DFT results

compound & space group & theory & remark & result \\
\hline
hexagonal strontium monoaluminate & P6$_3$ & r2SCAN & signs depend on the cell's orientation & electronic term of the EO tensor element r$_{41}$ 0.00 pm/V; electronic term of the EO tensor element r$_{33}$ 0.07 pm/V; electronic term of the EO tensor element r$_{13}$ -0.01 pm/V; electronic term of the EO tensor element r$_{51}$ -0.01 pm/V \\
K$_3$Nb$_3$O$_6$(BO$_3$)$_2$ & P31m & r2SCAN & signs depend on the cell's orientation & electronic term of the EO tensor element r$_{33}$ -4.15 pm/V; electronic term of the EO tensor element r$_{13}$ -0.83 pm/V; electronic term of the EO tensor element r$_{51}$ -0.84 pm/V; electronic term of the EO tensor element r$_{11}$ -0.47 pm/V \\
InGaTe3 & Cc & r²SCAN and r²SCAN+rVV10 & signs depend on the cell's orientation & electronic term of the EO tensor element r$_{33}$ -10.7 pm/V; electronic term of the EO tensor element r$_{21}$ -5.81 pm/V; electronic term of the EO tensor element r$_{62}$ -5.65 pm/V; electronic term of the EO tensor element r$_{23}$ 3.94 pm/V; electronic term of the EO tensor element r$_{42}$ 3.66 pm/V; electronic term of the EO tensor element r$_{51}$ 2.70 pm/V \\
CaAg2SnS4 & I-42m & r²SCAN and r²SCAN+rVV10 & signs depend on the cell's orientation & electronic term of the EO tensor element r$_{41}$ 1.85 pm/V; electronic term of the EO tensor element r$_{63}$ 1.86 pm/V \\
Na3La2(BO3)3 & Amm2 & r2SCAN & signs depend on the cell's orientation & electronic term of the EO tensor element r$_{33}$ -0.80 pm/V; electronic term of the EO tensor element r$_{51}$ 0.75 pm/V; electronic term of the EO tensor element r$_{13}$ 0.74 pm/V; electronic term of the EO tensor element r$_{23}$ 0.24 pm/V; electronic term of the EO tensor element r$_{42}$ 0.24 pm/V \\
sodium orthothiostannate & P$\bar{4}$2$_1$c & r2SCAN & signs depend on the cell's orientation & electronic term of the EO tensor element r$_{41}$ -1.39 pm/V; electronic term of the EO tensor element r$_{63}$ -1.35 pm/V \\
GaOF & P4$_1$2$_1$2 & r2SCAN & signs depend on the cell's orientation & electronic term of the EO tensor element r$_{41}$ 0.00 pm/V \\
aluminium oxide hydroxide & Cmc2$_1$ & r²SCAN and r²SCAN+rVV10 & signs depend on the cell's orientation & electronic term of the EO tensor element r$_{42}$ -0.46 pm/V; electronic term of the EO tensor element r$_{23}$ -0.47 pm/V; electronic term of the EO tensor element r$_{33}$ -0.28 pm/V; electronic term of the EO tensor element r$_{13}$ 0.06 pm/V; electronic term of the EO tensor element r$_{51}$ 0.05 pm/V \\
BaW$_2$TeO$_9$ & P2$_1$ & r2SCAN & signs depend on the cell's orientation & electronic term of the EO tensor element r$_{12}$ -0.10 pm/V; electronic term of the EO tensor element r$_{32}$ 0.51 pm/V; electronic term of the EO tensor element r$_{22}$ 0.20 pm/V; electronic term of the EO tensor element r$_{52}$ -0.32 pm/V; electronic term of the EO tensor element r$_{41}$ -0.29 pm/V; electronic term of the EO tensor element r$_{43}$ 0.45 pm/V \\
cobalt phosphosulphide & Pca2$_1$ & r2SCAN & signs depend on the cell's orientation & electronic term of the EO tensor element r$_{33}$ -0.64 pm/V; electronic term of the EO tensor element r$_{23}$ 0.31 pm/V; electronic term of the EO tensor element r$_{42}$ 0.31 pm/V; electronic term of the EO tensor element r$_{13}$ 0.24 pm/V; electronic term of the EO tensor element r$_{51}$ 0.24 pm/V \\
Al$_2$BiAs & I$\bar{4}$2d & r²SCAN and r²SCAN+rVV10 & signs depend on the cell's orientation & electronic term of the EO tensor element r$_{41}$ 1.97 pm/V; electronic term of the EO tensor element r$_{63}$ 1.99 pm/V \\
CaY$_2$ZrO$_6$ & R3 & r2SCAN & signs depend on the cell's orientation & electronic term of the EO tensor element r$_{11}$ -0.24 pm/V; electronic term of the EO tensor element r$_{33}$ -0.05 pm/V; electronic term of the EO tensor element r$_{13}$ -0.08 pm/V; electronic term of the EO tensor element r$_{51}$ -0.09 pm/V; electronic term of the EO tensor element r$_{41}$ 0.00 pm/V; electronic term of the EO tensor element r$_{22}$ 0.07 pm/V \\